Simulation summary

With r2SCAN+rVV10, we obtain for the (120) facet of selenium monoiodide (Aea2) a surface energy γ of 0.2 J/m^2.
With r2SCAN, we obtain for the (107) facet of Cu6P5Sr2 (I4/mmm) a surface energy γ of 0.6 J/m^2.
With r2SCAN+rVV10, we obtain for the (110) facet of hydrogen chloride phase III a surface energy γ of 0.1 J/m^2.
Calculations on the (011) facet of Na2PtS2 (Cmc21) with r2SCAN+rVV10 (remark: may be polar) yield a surface energy γ of 0.7 J/m^2.
Calculations on the (114) facet of La3Pd4Zn4 (Immm) with r2SCAN yield a surface energy γ of 1.0 J/m^2.
Calculations on the (041) facet of CV3 (Cmcm) with r2SCAN yield a surface energy γ of 2.9 J/m^2.
With r2SCAN, we obtain for the (116) facet of Ir2ScSi2 (I4/mmm) a surface energy γ of 1.9 J/m^2.
Calculations on the (01-12) facet of scandium carbodiimide (R-3c) with r2SCAN yield a surface energy γ of 0.6 J/m^2.